Calculated properties

| Crystal | System | Functional | Remark | Mean length of the stretching bonds [Å] | Cartesian force constant between the bond's two atoms (along the bond) [eV/Å²] | Share of the named motion in the band [%] |
|---|---|---|---|---|---|---|
| α-cristobalite SiO2(101) with a single-silanol density of 4.9 nm⁻² | band of the Mo-N stretch of N bonded to two C and Mo (one mode per cell) at the reacting site after the step O-H* + Mo(NtBu)2(NMe2)2 → O-Mo(NtBu)2(NMe2)* + HNMe2, in-plane cell area of 1.6 nm² | r²SCAN+rVV10 | the product may have lower forms | 1.937 | 20.5 | 22 |